First-principles data

TiRuO3 in R3c | GGA-PBEsol | effective mass of electrons 0.88 m₀
CdGa2O6Si in No. 146 | r²SCAN | effective mass of electrons 0.27 m₀
MgCdSnPbS4 in I-4 | DFT-LDA | effective mass of electrons 0.56 m₀
Rh4Sb4SeS3 in R3, +3% biaxial strain in the (0001) plane | DFT-LDA (remark: doubtful) | effective mass of electrons 0.34 m₀
Hg3S4Sn in No. 215 | v2-sregTM | effective mass of electrons 0.30 m₀
C6H8N2O3 in C2/c, at 1.5 GPa | r2SCAN+D3(BJ) (remark: doubtful) | effective mass of electrons 3.93 m₀
CO2 in No. 64, at 0.5 GPa | HSE | effective mass of electrons 0.71 m₀
Cd3Se2Te3Zn2 in No. 160, +6.75% shear deformation between [1-100] and [0001] | r²SCAN | effective mass of electrons 0.10 m₀